DFT results

We ran DFT (PBEsol) on TaTiC₂ (P3̄m1, no. 164) and found that its volume per atom is 10.5 Å³/atom.
When Zn2Sn2Bi3As (C2) is calculated with SG4, the volume per atom is 31.4 Å³/atom.